| Compound | System | Method | Remark | Result |
|---|---|---|---|---|
| α-cristobalite SiO$_2$(101) surface with 4.9 single silanol groups per nm² | O atom (in C9H24HfN3O3; bonded to 2 O) of the adsorbed product of the step O-Hf(NEtMe)3* + O3 → O-Hf(NEtMe)2(NMeCHMe-OOOH)* (earlier: Hf(NEtMe)4 binds at O-H and loses NEtMe as HNEtMe), adsorbed at an areal density of 0.61/nm² | HSE06 ΔSCF on r2SCAN+rVV10 geometries | its lab check passed, but had no case like this; the product may have lower forms; less sure, as electrons probably drifted into a level that the hole pulls down | O 1s XPS peak position on a binding-energy scale zeroed at the adsorbate-free surface's vacuum level and calibrated with one measured line 540.40 eV; oxygen 1s core-electron binding energy shift (ΔCEBE) from the same level in the substrate 2.45 eV |
| Ir(111) with one fcc-bound O atom per four top-layer Ir atoms (2×2 periodicity) | surface O atom (bonded to Ir, and to C of the adsorbate; 0.9 Å above the adsorbate-free surface's top heavy atom) beside reacted hexafluorobutadiene (split into F (on Ir) and C4F5 (on Ir and O)), adsorbed at an areal density of 0.98/nm² | r2SCAN ΔSCF on r2SCAN+rVV10 geometries | its lab check passed, but had no case like this; other products may be lower | O 1s core-level binding energy relative to E$_F$ (calibrated against one experimental peak) 531.78 eV |